Calculated properties

At the r2SCAN on HSE06 geometries level, an aluminum–titanium defect pair (Al_Hf–Ti_Hf) in ferroelectric orthorhombic HfO2 (charge 0, spin 1/2, about C1 symmetry, nucleus: Hf with 7 O at 2.02 to 2.26 Å, 2.23 Å from the atom with the most spin) (remark: a lower, rearranged state exists; the electron may be partly the host's own; the isotropic part lacks core polarization) shows an A_iso(¹⁷⁷Hf) of -10.7 MHz and a ¹⁷⁷Hf dipolar HFC A_dip (A∥ = A_iso + 2A_dip) of -0.31 MHz.